First-principles data

| crystal | system | theory | remark | result |
|---|---|---|---|---|
| reaction MoH2Cp2* → MoHCp2* + H* on Mo(110) precovered with 1.1 (Cp) per nm² | cell cross-section 1.75 nm^2 | r2SCAN+rVV10//rev-vdW-DF2 | the same calculation in rev-vdW-DF2 missed its lab check on clean surfaces' barriers; the barrier may be far too high, as the path may not begin at the reactant's lowest pose; only an estimate, as no saddle converged | apparent activation energy relative to the gas-phase reactant -4.31 eV |
| the gas-phase dissociation MoCl2(NMe2) → MoCl(NMe2) + Cl | - | r2SCAN-D4//ωB97X-D3(BJ) | not checked against measurements | dissociation energy at 0 K 4.35 eV |
| a-In-Zn-O (cation ratio In:Zn = 1:3) | O atom (bonded to 2 In and 2 Zn at 1.92 to 2.43 Å), sample 3, generated by quenching, no defect introduced | HSE06 on r2SCAN geometries | such values missed their lab check; a learned potential made the glass | NQCC C_Q for ¹⁷O -2.54 MHz |
| F diffusion into the Si-terminated C54-TiSi2(111) surface | axes a < b < c, the most weakly bound atom of an adsorbed layer of 10.3 F atoms/nm² (7 per cell), with the others left on the surface, from its most stable site on the surface to that up to 2.15 Å deep | r2SCAN+rVV10 + harmonic transition-state theory on rescaled rev-vdW-DF2 geometries and vibrations | not checked against measurements; the clean surface is partly reconstructed; the layer reconstructs the surface, and other reconstructions may be lower; a whole plane shifted sideways, so it may depend on the slab's size; the saddle leads to a state with a displaced host atom | rate constant at 200 °C expressed as log₁₀(k/s⁻¹) -34.7; rate constant at 300 °C expressed as log₁₀(k/s⁻¹) -26.3; rate constant at 400 °C expressed as log₁₀(k/s⁻¹) -20.5 |
| Si_Al substitutional defect at the coincidence-site interface of RuAl(110) and Ta-terminated WC-structured TaN(0001) | interfacial solute density of one atom per 1.51 nm², 6:10 surface cells in coincidence at 24.7°, TaN side strained by 1.6% and -0.5% | r2SCAN | not checked against measurements; an idealized interface, with no sites tried inside the TaN; the host has moments that may be an artifact; may not be fully relaxed; the conductor would break within itself first | free surface segregation energy, bulk RuAl substitutional site → RuAl fracture surface (negative when surface-bound) -0.12 eV |
| anatase TiO2 with 4 Al for Ti and 2 O vacancies in 12 formula units | lowest arrangement found, stress-free | LDA | the same calculation in r2SCAN+rVV10 missed its lab check; these methods wrongly put other TiO2 phases below rutile | energy with the rutile phase taken as zero -92.7 meV per formula unit |
| amorphous InGaZnO4 of low density (5.53 g/cm³) | Ga atom (neighbours O at 1.88, 1.89, 1.92, 1.95 and 2.00 Å; nearest metal In at 2.90 Å), defect-free, quenched sample 3 | r2SCAN | not checked against measurements; a learned potential made the glass | initial-state Ga 1s binding energy relative to the average for gallium in the defect-free film 0.20 eV |
| gas-phase reaction GeMe3(NH2) → GeMe3 + NH2 | - | a collision-limit estimate on r2SCAN-D4//PBE0-D3(BJ) | not checked against measurements | upper bound on log10(k∞/s⁻¹) at 200 °C -20.4; upper bound on log10(k∞/s⁻¹) at 300 °C -13.7; upper bound on log10(k∞/s⁻¹) at 400 °C -9.0 |
| second transition state of attack by aqueous HF with H3O⁺ on the TiO2 model cluster Ti(OH)2F-OTi(OH)3 (Ti–O cleavage pathway) | 3 further explicit waters, etchant at 1 mol/L, its parts already together, a path on which the metal first binds the new group; at this point: H transfer | B3LYP-D4/C-PCM | - | Ti(central)–O(leaving) bond length 1.996 angstrom; absolute value of the imaginary frequency 787 cm-1 |
| gaseous CoF(OH)⁻ | triplet, anion of: fluoro(hydroxo)cobalt | ωB97X-D3(BJ) | - | charge on the Co atom from Hirshfeld population analysis (HPA) -0.14 e; charge on the F atom from Hirshfeld population analysis (HPA) -0.44 e; Hirshfeld partial charge of the OH fragment -0.42 e; Hirshfeld spin on Co 1.91; Hirshfeld spin on F 0.04; Hirshfeld spin density on the hydroxide ligand 0.04 |
| amorphous SiO2 with 4.1 OH per nm² | reaction [C11H19O2]* + Mo(CO)6 → [C11H19O2]Mo(CO)5* + CO at a full inhibitor layer of 2,2,6,6-tetramethyl-3,5-heptanedione (enol) (bound by Hthd + OH* → C11H19O2* + H2O; 1.4 per nm²), less one molecule per cell,, 1.45 nm² cell, gas at 10 Pa | transition-state theory on r2SCAN+rVV10 | not checked against measurements; from a constrained structure, not a true saddle; one patch of a glass that a learned potential made; other bonds change too; the slab has a lower form; with estimated vibrations | log10 of the net rate per site in s⁻¹ at 150 °C, ignoring competing reactions -23.2; log10 of the net rate per site in s⁻¹ at 250 °C, ignoring competing reactions -18.8; log10 of the net rate per site in s⁻¹ at 350 °C, ignoring competing reactions -15.9 |
| tetragonal ZrO2:Ce (P42/nmc, Ce at 6.25% of cations) | in-plane cell vectors of the polar phase's (001) plane scaled by +1% biaxial strain, own orientation of lowest energy, one special quasi-random Zr30Ce2O64 cell | LDA | the same calculation in r2SCAN+rVV10 missed its lab check | mean static dielectric constant at fixed strain 52.9; clamped static out-of-plane κ for a fourfold axis lying in the film plane 64.5; lowest eigenvalue of the clamped static dielectric tensor 20.4; intermediate principal static κ at fixed strain 64.5; largest principal static ε_r at constant strain 73.8 |
| isolated Ag_ad on H:Si(100)-(2×1) (one Si–H bond per dimer atom) | - | transition-state theory on PBEsol with r2SCAN+rVV10's prefactor | the same calculation in r2SCAN+rVV10 missed its lab check on barriers; it lies within the top layers, so is no ordinary adatom | rate constant k_hop(25 °C) per path, easiest direction 4.8e+07 s⁻¹; rate constant k_hop(100 °C) per path, easiest direction 3.5e+08 s⁻¹; rate constant k_hop(250 °C) per path, easiest direction 3.4e+09 s⁻¹; rate constant k_hop(400 °C) per path, easiest direction 1.2e+10 s⁻¹ |
| Ca+V co-substituted rocksalt AlN (cation-site fractions: 4.17% Ca, 2.08% V) | fully relaxed Al45Ca2VN48 supercell, one special quasi-random structure | r2SCAN+rVV10 | - | average effective coordination number of N 5.8; mean bond distance of N to its bonded neighbours 2.030 angstrom |
| 6-cation-layer unsupported (001) slab of anatase TiO2 (space group I41/amd) | without adsorbed species | r2SCAN+rVV10 | not checked against measurements; the k-mesh can miss a band edge | EA (bulk band edge, mean of both faces) 4.68 eV |
| clean Si(001)-2x1 | reaction SiH4(g) → SiH3* + H* (dissociative adsorption) at the two atoms of one dimer (bare Ge and bare Ge), periodic surface cell, 2.36 nm² | transition-state theory on rev-vdW-DF2//r2SCAN+rVV10 | r2SCAN+rVV10 missed its lab check on barriers | log10 of the number of barrier crossings per second per free site from the gas at 1 Torr, 400 °C 0.6; log10 of the number of barrier crossings per second per free site from the gas at 1 Torr, 600 °C 1.2; log10 of the number of barrier crossings per second per free site from the gas at 1 Torr, 800 °C 1.7; log10 of the number of barrier crossings per second per free site from the gas at 1 Torr, 1000 °C 2.1; log10[k(400 °C)/s⁻¹], starting from the adsorbed state 7.6; log10[k(600 °C)/s⁻¹], starting from the adsorbed state 8.7 |